Simulation summary

tetragonal VCrMn₂ [#123] by r2SCAN -> local magnetic moment on V -2.09 μB, local magnetic moment on Cr -2.97 μB, local magnetic moment on Mn 3.32 μB
monoclinic Fe₂RhPd₂ [#12] by r2SCAN -> local magnetic moment on Fe 3.34 μB, local magnetic moment on Rh 0.92 μB, local magnetic moment on Pd 0.37 μB
orthorhombic Nb₂Co₃Ni₃ [#47] by r2SCAN -> local magnetic moment on Nb -0.15 μB
tetragonal TiFe₂Ni [#123] by r2SCAN -> local magnetic moment on Ti -0.75 μB, local magnetic moment on Fe 2.45 μB, local magnetic moment on Ni 0.18 μB
tetragonal Fr₂FeF₆ [#139] by r²SCAN+U -> local magnetic moment on Fe 3.27 μB
Rh3Pd2Pt4 [C2/m] by r2SCAN -> local magnetic moment on Pd 0.45 μB
K2Eu2BiSb [P4mm] by r²SCAN+rVV10 -> local magnetic moment on Eu 6.91 μB, local magnetic moment on Bi -0.07 μB, local magnetic moment on Sb -0.07 μB
tetragonal MnNi₃ [#139] by r2SCAN -> local magnetic moment on Mn 3.51 μB [expt.: MnNi3 (Pm-3m): ordered moment = 3.18 μB (powder, for Mn, ordered, W = 0.905, neutron diffraction)]
orthorhombic UNiRuPt [#47] by r2SCAN -> local magnetic moment on U 0.72 μB, local magnetic moment on Ni -0.21 μB, local magnetic moment on Ru -0.27 μB, local magnetic moment on Pt -0.05 μB
YNi4Ag [F-43m] by r2SCAN -> local magnetic moment on Y -0.06 μB, local magnetic moment on Ni 0.42 μB
monoclinic Cr₂P₅O₁₅ [#13] by r²SCAN+U -> local magnetic moment on Cr 2.80 μB
Y3ZnN [Cmcm] by r2SCAN -> local magnetic moment on Zn -0.07 μB